[HSE06 ΔSCF on r²SCAN+rVV10 geometries] pristine GaN(10-10), surface Ga atom (bonded to 3 N, and to O of the adsorbate; level with the adsorbate-free surface's top heavy atom) beside intact adsorbed W(CO)6, θ = 1.01 nm⁻² (remark: its lab check passed, but had no case like this; its calibration, in a metal, may not carry over; at best metastable, as a reacted form is lower): BE(Ga 2p3/2) relative to E_vac of the surface prior to adsorption (single-line experimental calibration) = 1122.00 eV